Compound, System, Theory, Result
"4H-SiC(0001), with one H on each top Si atom", "recoil ejection of SiH from the surface, kick 50° from the outward normal at a random open azimuth to the group SiH as a whole, which has 3 Si-C bonds to the surface and whose Si lies 1.49 Å below the highest atom, 0.98 nm² cell at 0 K, one trajectory after a recoil of 14.91 eV", r²SCAN molecular dynamics, "mag. moment on the SiH (atomic spheres, 8.36 fs) 0.00 μB; mag. moment on the SiH (atomic spheres, 17.41 fs) 0.00 μB; mag. moment on the SiH (atomic spheres, 29.84 fs) 0.20 μB; mag. moment on the SiH (atomic spheres, 43.39 fs) 0.07 μB; mag. moment on the SiH (atomic spheres, 59.97 fs) 0.00 μB; mag. moment on the SiH (atomic spheres, 78.38 fs) 0.00 μB"
"initially bare Si(111), with adatoms and rest atoms (2×2), then modified (added H: 1.3 per nm²)", "recoil ejection of SiH from the surface, individual trajectory after a 9.114 eV surface-normal kick toward the vacuum on SiH as a whole, linked to the slab by 3 Si–Si bonds, its Si located 1.49 Å below the uppermost atom, 1.54 nm² cell at 0 K", r²SCAN molecular dynamics, "mag. moment on the SiH (atomic spheres, 96.69 fs) 0.29 μB"